- Tl2OsCl3Br3 (Fmm2): PBE (remark: doubtful: it includes the strain energy of another functional's geometry) formation enthalpy -0.66 eV/atom
- Ru4GeSn (P-6): PBEsol (remark: doubtful: it includes the strain energy of another functional's geometry) formation enthalpy 0.26 eV/atom
- orthorhombic ZnSiN2 (Pna21): PBE (remark: doubtful) formation enthalpy -0.72 eV/atom
- ordered Pt2In0.5Ga0.5 (P-6m2): PBE (remark: doubtful: it includes the strain energy of another functional's geometry) formation enthalpy -0.33 eV/atom
- Hf2CO (R-3m): SevenNet-l3i5 (machine-learned potential) formation enthalpy -1.79 eV/atom
- KLaZr2O6 (I-42m): PBE (remark: doubtful: it includes the strain energy of another functional's geometry) formation enthalpy -3.25 eV/atom
- SnSi2Ge3 (Cm), Cm order: PBE+SOC (remark: doubtful: it includes the strain energy of another functional's geometry) formation enthalpy 0.08 eV/atom
- Co4HfZrSi4 (Cmmm): PET-OMat-S (machine-learned potential) formation enthalpy -0.78 eV/atom
- CdHg2Zn3Se6 (Cm): SevenNet-l3i5+D3(BJ) (machine-learned potential) formation enthalpy -0.46 eV/atom
- HgZnSe2 (P3m1): PET-MAD-S 1.6 (machine-learned potential) formation enthalpy -0.53 eV/atom
- ScNi6Si6 (P6/mmm): PBE formation enthalpy -0.57 eV/atom
- SiC (P63/mmc): PBE (remark: doubtful: it includes the strain energy of another functional's geometry) formation enthalpy 0.57 eV/atom [measured: SiC (3C, F-43m): formation enthalpy -0.347 eV/atom (300 K)]
- monoclinic Co3Se4: r2SCAN (remark: doubtful: it includes the strain energy of another functional's geometry) formation enthalpy -0.27 eV/atom [measured: Co0.75Se (alloy): formation enthalpy -54.5 kJ/mol (298.15 K, recalculated from high-temperature measurements)]
- NbTiO4 (I-4m2): PBEsol formation enthalpy -2.88 eV/atom
- Sn2Ga2Te5 (P-3m1): r2SCAN+rVV10 formation enthalpy -0.23 eV/atom
- Ta4CN3 (Pm-3m): PBE formation enthalpy -0.80 eV/atom
- Hf2TiIrSi4 (Pm): r2SCAN formation enthalpy -0.61 eV/atom
- In4Sb3P (P-43m): LDA (remark: doubtful: it includes the strain energy of another functional's geometry) formation enthalpy -0.09 eV/atom
- TaSbV2O10 (Pm): LDA formation enthalpy -2.44 eV/atom
- PbSnO2Te (I4mm): PBE formation enthalpy -0.80 eV/atom
- NbW3Se6Te2 (Pm): WC (remark: doubtful: it includes the strain energy of another functional's geometry) formation enthalpy -0.53 eV/atom
- ordered Zr0.5Hf0.5N (P4/mmm): PBEsol formation enthalpy -1.96 eV/atom
- Hf2Ru2VN5 (I4/mmm): PW91 (remark: doubtful: it includes the strain energy of another functional's geometry) formation enthalpy -0.88 eV/atom
- Sn2CS2 (I4/mmm): LAK (remark: doubtful: it includes the strain energy of another functional's geometry) formation enthalpy 0.69 eV/atom